Computed values

Crystal	System	Theory	Remark	Vacuum level at the polarization's positive face minus that at its negative face [eV]
slab model of the orthorhombic Pca21 ZrO₂ (111) surface (free-standing, 8 cation layers)	polar axis along c, 4 H₂O adsorbed on each surface per 46 Å² cell	PBEsol on r²SCAN+rVV10 geometries	not checked against measurements; some molecules are loosely bound and turn easily; sensitive to the arrangement of H	-3.93